First-principles data

* SnTe2 [R-3m], on the lattice of TiTe2: r2SCAN+D3(BJ) lowest Γ-point phonon frequency excluding acoustic modes (imaginary reported as negative) 78.35 cm^-1
* trigonal VMoC [P31m]: PET-OMat-S (machine-learned potential) B0 264 GPa
* TiTaWAl [Imm2]: LAK calculated energy band gap 0.0 eV
* orthorhombic CaMn2NP [Cmcm]: LDA net spin moment 0.4 μ_B/atom
* orthorhombic Mg4YSc3Ir2 [Amm2], -1.5% (010) biaxial strain: r2SCAN (remark: without LO-TO splitting) highest-frequency Γ mode without LO–TO splitting 268 cm^-1
* tetragonal Fr2K2OI2 [I4/mmm]: PBE0-1/3 calculated energy band gap 3.7 eV
* tetragonal RuCoNiAl3 [P4mm]: SevenNet-0 (machine-learned potential) volume 12 Å^3/atom
* tetragonal Ni2PtCo [P4/mmm]: MACE-MPA-0 (machine-learned potential) lowest Γ-point phonon frequency excluding acoustic modes (imaginary reported as negative) 133.0 cm^-1
* Fr3YF6 [I4/m]: BEEF-vdW calculated Eg (direct) 5.729 eV
* trigonal Be2CdZnSe4 [P3m1]: AM05 me* 0.16 mₑ
* monoclinic Ca2ZnNi2 [C2/m]: HSE06 density of electronic states g(E) within roughly 0.4 eV on either side of the Fermi level 0.370 states/eV per atom
* rhombohedral ordered In0.5Al0.5N [R-3m], (0001)-plane biaxial strain: +3.6%, cell clamped out of plane: r2SCAN strain energy per atom 43.38 meV atom⁻¹, mean in-plane stress (negative in compression) 17.45 GPa
* orthorhombic Ba2GeO4 [Fddd], using the Ba2SiO4 cell parameters: PBEsol lowest Γ-point phonon frequency excluding acoustic modes (imaginary reported as negative) 31.69 cm^-1, mean electronic dielectric constant ε∞ 3.601, n∞ (orientational average) 1.898; vs experiment: unstrained Ba2GeO4 (orthorhombic, Pnma): refractive index = 1.83 (at 589 nm, least principal value)
* WPtS3Te [P3m1]: rVV10 lowest Γ-point phonon frequency excluding acoustic modes (imaginary reported as negative) 23.22 cm^-1
* BeZn4Se4Te [Cm]: r2SCAN (remark: doubtful) orientationally averaged effective hole mass (harmonic average) 0.457 mₑ
* orthorhombic V2CrCo6Al3 [Immm]: PBEsol+DMFT long-time d-shell moment in the paramagnet (maximum over sites) 3.055 Bohr magnetons, largest equal-time local magnetic moment of any d shell 3.397 Bohr magnetons
* cubic ordered Mg0.75Zn0.25Te [P-43m], +4.5% (111) biaxial strain: r2SCAN+D3(BJ)-ATM strain energy per atom 29.05 meV atom⁻¹, mean in-plane stress (negative in compression) 3.097 GPa
* TiSiO4 [I-4]: MACE-MPA-0 (machine-learned potential) C11 46.64 GPa, C12 -20.13 GPa, C13 9.12 GPa, C33 48.23 GPa, C44 -0.08 GPa
* VSn [P6/mmm]: vdW-DF3-opt2 volume 20 Å^3/atom
* Ti4Si3Ge [Cmmm]: r2SCAN a-axis lattice constant 7.294 Å, lattice parameter b 8.583 Å, cell length c 3.786 Å, density 4.881 g/cc, mean NN distance 2.619 Å
* monoclinic Zn2HfO4 [C2/m]: LDA (remark: doubtful: it includes the strain energy of another functional's geometry) ΔEf -2.6 eV atom⁻¹
* monoclinic GaCl2I [C2/m], under an applied pressure of 1.5 GPa: HSE06+D3 a-axis lattice constant 11.47 Å, lattice parameter b 7.196 Å, cell length c 7.194 Å, density 3.601 g/cc, mean NN distance 2.251 Å, shortest I–X distance (X in the first shell) 2.456 Å
* tetragonal SrCaLa2Cu [P4/mmm]: SG4 ΔEf 0.1 eV atom⁻¹
* monoclinic SrZnP [C2/m], using the CaZnP cell parameters: HSE06 calculated energy band gap 1.2 eV